DFT results

Ba2Ta5Nb9WO32 [P1] / r2SCAN meta-GGA / ΔE_f: -2.91 eV per atom
AlP3N6 [Ia-3] / r2SCAN meta-GGA / V/N: 8.2 Å³ per atom